{"formula": "gas-phase reaction Hf(MeCp)2(CH3)2 + Si(O)(OSiH3)2 → Hf(OSi(CH3)(OSiH3)2)(MeCp)2(CH3)", "case": "second reactant: a molecular model of a silanone, which is an Si=O; surface modeled: silica", "xc": "collision theory for hard spheres 5 Å across", "remark": "not checked against measurements; no saddle was found, and the real rate may be far lower", "log10 of an upper bound on the rate constant in cm³ molecule⁻¹ s⁻¹ (100 °C, high-pressure limit)": -9.7, "log10 of an upper bound on the rate constant in cm³ molecule⁻¹ s⁻¹ (200 °C, high-pressure limit)": -9.6, "log10 of an upper bound on the rate constant in cm³ molecule⁻¹ s⁻¹ (300 °C, high-pressure limit)": -9.6, "log10 of an upper bound on the rate constant in cm³ molecule⁻¹ s⁻¹ (400 °C, high-pressure limit)": -9.5}